Calculated properties

crystal  symmetry  method  remark  result  experimental value
trigonal Pt$_{2}$NiAgAl$_{6}$  P3m1  PET-OMat-S (machine-learned potential)  -  elastic constant C44 65.26 GPa; Poisson's ratio (Hill average) 0.281; longitudinal speed of sound in a polycrystal 5.360 km/s; transverse speed of sound in a polycrystal 2.956 km/s; elastic Debye temperature 388.9 K  -
tetragonal Rh$_{3}$Si  I4/mcm  MACE-MPA-0 (machine-learned potential)  -  elastic constant C44 95.76 GPa; Poisson's ratio (Hill average) 0.336; longitudinal speed of sound in a polycrystal 5.803 km/s; transverse speed of sound in a polycrystal 2.882 km/s; elastic Debye temperature 402.6 K  -
Hf6CoIn2  P-62m  PET-OMat-S (machine-learned potential)  -  elastic constant C44 65.28 GPa; highest zone-centre vibration of the computed cell 217.7 cm⁻¹; Poisson's ratio (Hill average) 0.289; longitudinal speed of sound in a polycrystal 3.762 km/s; transverse speed of sound in a polycrystal 2.049 km/s; elastic Debye temperature 247.0 K  -
tetragonal La$_{3}$AuZn$_{2}$  P4/mmm  PET-OMAD-S (machine-learned potential)  doubtful: it relaxed to a cell whose proportions differ from the given one's by over 8%  elastic constant C44 21.76 GPa; Poisson's ratio (Hill average) 0.385; longitudinal speed of sound in a polycrystal 2.975 km/s; transverse speed of sound in a polycrystal 1.286 km/s; elastic Debye temperature 147.7 K  -
tetragonal Zn$_{2}$PBr  I$\bar{4}$2d  DFT-PBEsol  -  elastic constant C44 25.45 GPa; Poisson's ratio (Hill average) 0.325; longitudinal speed of sound in a polycrystal 4.114 km/s; transverse speed of sound in a polycrystal 2.095 km/s; elastic Debye temperature 246.2 K  -
rhombohedral Na$_{3}$MoO$_{3}$F$_{3}$  R3  CHGNet 0.3.0 (machine-learned potential)  -  elastic constant C44 17.23 GPa; Poisson's ratio (Hill average) 0.312; longitudinal speed of sound in a polycrystal 4.294 km/s; transverse speed of sound in a polycrystal 2.245 km/s; elastic Debye temperature 310.5 K  -
rhombohedral WPt$_{5}$  R32  EAM (force field)  -  elastic constant C44 27.94 GPa; Poisson's ratio (Hill average) 0.411; longitudinal speed of sound in a polycrystal 3.745 km/s; transverse speed of sound in a polycrystal 1.458 km/s; elastic Debye temperature 196.6 K  -
tetragonal Fe$_{4}$NiAl$_{5}$  P4/mmm  MACE-MPA-0 (machine-learned potential)  -  elastic constant C44 138.0 GPa; Poisson's ratio (Hill average) 0.246; longitudinal speed of sound in a polycrystal 6.856 km/s; transverse speed of sound in a polycrystal 3.978 km/s; elastic Debye temperature 578.7 K  -
RbKCaH4  I4mm  PET-OMAD-S (machine-learned potential)  -  elastic constant C44 13.77 GPa; Poisson's ratio (Hill average) 0.189; longitudinal speed of sound in a polycrystal 4.416 km/s; transverse speed of sound in a polycrystal 2.736 km/s; elastic Debye temperature 331.8 K  -
rhombohedral IrCo$_{4}$Ni$_{2}$  R3m  MACE-MPA-0 (machine-learned potential)  -  elastic constant C44 95.04 GPa; Poisson's ratio (Hill average) 0.284; longitudinal speed of sound in a polycrystal 5.794 km/s; transverse speed of sound in a polycrystal 3.183 km/s; elastic Debye temperature 464.6 K  -
tetragonal BaSrGe$_{2}$N$_{4}$  I$\bar{4}$  MACE-MPA-0 (machine-learned potential)  -  elastic constant C44 54.68 GPa; highest zone-centre vibration of the computed cell 733.6 cm⁻¹; Poisson's ratio (Hill average) 0.323; longitudinal speed of sound in a polycrystal 5.403 km/s; transverse speed of sound in a polycrystal 2.763 km/s; elastic Debye temperature 370.7 K  -
Au5Cu4  I4/mmm  SevenNet-0 (machine-learned potential)  -  elastic constant C44 32.68 GPa; Poisson's ratio (Hill average) 0.433; longitudinal speed of sound in a polycrystal 3.357 km/s; transverse speed of sound in a polycrystal 1.150 km/s; elastic Debye temperature 156.4 K  -
cubic ScAuCuGa  F$\bar{4}$3m  DFT-PBEsol  -  elastic constant C44 39.14 GPa; Poisson's ratio (Hill average) 0.425  -
rhombohedral HfZrCu$_{6}$  R$\bar{3}$  MACE-MPA-0 (machine-learned potential)  -  elastic constant C44 25.71 GPa; Poisson's ratio (Hill average) 0.376; longitudinal speed of sound in a polycrystal 4.405 km/s; transverse speed of sound in a polycrystal 1.962 km/s; elastic Debye temperature 269.5 K  -
wurtzite InP  P6$_{3}$mc  DFT-r2SCAN  -  elastic constant C44 28.50 GPa; Poisson's ratio (Hill average) 0.285; longitudinal speed of sound in a polycrystal 4.919 km/s; transverse speed of sound in a polycrystal 2.699 km/s; elastic Debye temperature 303.4 K  InP (F-43m): Poisson's ratio 0.36, longitudinal speed of sound 5.13 km/s, transverse speed of sound 3.08 km/s; InP (zincblende, F-43m): Debye temperature 321 K (0 K)
tetragonal YAgIn$_{5}$  P4/mmm  PET-OMAD-S (machine-learned potential)  -  elastic constant C44 15.36 GPa; Poisson's ratio (Hill average) 0.376  -
rhombohedral HfV$_{2}$MoO$_{6}$  R3  SevenNet-0 (machine-learned potential)  doubtful: it relaxed to a cell whose proportions differ from the given one's by over 8%  elastic constant C44 42.92 GPa; Poisson's ratio (Hill average) 0.374; longitudinal speed of sound in a polycrystal 5.279 km/s; transverse speed of sound in a polycrystal 2.365 km/s; elastic Debye temperature 346.8 K  -
rhombohedral CsRb$_{3}$Sc$_{4}$S$_{8}$  R3m  MACE-MPA-0 (machine-learned potential)  -  elastic constant C44 20.39 GPa; highest zone-centre vibration of the computed cell 324.3 cm⁻¹; energy of mixing from CsScS2 and RbScS2 in the R3m structure 3.654 meV/atom; Poisson's ratio (Hill average) 0.263; longitudinal speed of sound in a polycrystal 4.819 km/s; transverse speed of sound in a polycrystal 2.732 km/s  -
tetragonal CdIn$_{2}$SiAs$_{4}$  I$\bar{4}$2m  DFT-PBEsol  -  elastic constant C44 39.32 GPa; Poisson's ratio (Hill average) 0.295; longitudinal speed of sound in a polycrystal 4.312 km/s; transverse speed of sound in a polycrystal 2.326 km/s; elastic Debye temperature 261.1 K  -
Mn5ZnGa2  I4/mmm  DFT-r2SCAN  doubtful  elastic constant C44 82.83 GPa; Poisson's ratio (Hill average) 0.234; longitudinal speed of sound in a polycrystal 4.810 km/s; transverse speed of sound in a polycrystal 2.836 km/s; elastic Debye temperature 386.7 K  -
tetragonal SrNi$_{2}$Si$_{2}$N  I4/mmm  PET-OMat-S (machine-learned potential)  -  elastic constant C44 61.15 GPa; Poisson's ratio (Hill average) 0.305; longitudinal speed of sound in a polycrystal 6.163 km/s; transverse speed of sound in a polycrystal 3.263 km/s; elastic Debye temperature 443.3 K  -
chalcopyrite BeSiP$_{2}$  -  MACE-MPA-0+D3(BJ) (machine-learned potential)  -  elastic constant C44 79.65 GPa; Poisson's ratio (Hill average) 0.272; longitudinal speed of sound in a polycrystal 8.526 km/s; transverse speed of sound in a polycrystal 4.773 km/s; elastic Debye temperature 626.5 K  -
tetragonal Pd$_{5}$Ag$_{4}$Zn  P4/mmm  PET-OMAD-S (machine-learned potential)  -  elastic constant C44 77.22 GPa; Poisson's ratio (Hill average) 0.378; longitudinal speed of sound in a polycrystal 4.185 km/s; transverse speed of sound in a polycrystal 1.855 km/s; elastic Debye temperature 251.7 K  -
tetragonal Ir$_{2}$Co$_{3}$  I4/mmm  DFT-r2SCAN  doubtful  elastic constant C44 171.9 GPa; Poisson's ratio (Hill average) 0.309; longitudinal speed of sound in a polycrystal 5.256 km/s; transverse speed of sound in a polycrystal 2.762 km/s; elastic Debye temperature 398.2 K  -